Simulation summary

| Formula | Symmetry | Case | Method | Remark | Result |
|---|---|---|---|---|---|
| Y5TaN6 | C2/m, #12 | - | DFT (r2SCAN) | - | density 7.20 g/cm³; energy above competing phases 29 meV/atom; cohesive energy 6.60 eV/atom; states at Fermi level 0.19 per eV per atom |
| RbYGeO4 | Pnma, #62 | no spin | r2SCAN+rVV10 | - | energy of formation -2.64 eV per atom |
| Zr4NiGe | I422, #97 | - | DFT (PBEsol) | - | theoretical band gap 0.00 eV |
| VW11O33 | P1, #1 | - | r2SCAN+U | - | bulk modulus 153 GPa |
| Li2BeSiSe4 | Pc | - | r2SCAN, averaged at 300 K, over all directions | - | mean hole mass 0.86 mₑ |
| Na4Ca2GeSe2 | P-3m1 | - | DFT (r2SCAN) | - | density 2.67 g/cm³; energy above competing phases 29 meV/atom; cohesive energy 3.01 eV/atom |
| HgUO4 | R-3m, #166 | - | DFT (r2SCAN) | - | energy of formation -2.25 eV per atom |
| ZnPdO2 | P42/mmc, #131 | - | hybrid DFT (HSE06) | - | energy of formation -1.01 eV per atom |
| LuSc2WRu4 | P4/mmm | - | DFT (r2SCAN) | - | shear modulus 91 GPa; Young's modulus 233 GPa |
| Ni2ZnGa | Fm-3m | (110) surface, slab: large | DFT (r2SCAN) | - | adsorption energy of H by r2SCAN -0.57 eV; adsorption energy of CH3 by r2SCAN 0.77 eV; adsorption energy of H less that of CH3 by r2SCAN -1.34 eV |
| Sc3AsSe3 | I4132, #214 | - | DFT (r2SCAN) | - | shear modulus 42 GPa; Young's modulus 102 GPa |
| Sm2ZnNiO6 | P21/c, #14 | - | hybrid DFT (HSE06) | 4f levels left out | theoretical least direct gap 2.80 eV; theoretical band gap with spin-orbit coupling 2.43 eV |